r2SCAN0 gives InCu3S2 [#12] a theoretical band gap E_g of 1.97 eV.
LDA gives nickel(III) fluoride [#167] (on the lattice of PdF3) (remark: doubtful) a degree of spin polarisation around E_F of -50.55 %.
PET-OMat-S (machine-learned potential) predicts that CaMg2Ag3 [#123] has a frequency of the lowest Γ-point optical mode (negative values denote imaginary frequencies) of 65.46 1/cm.
OFR2 gives MgTiCuZn [F-43m] (at 10 GPa) a volume of 13.7 A^3/atom.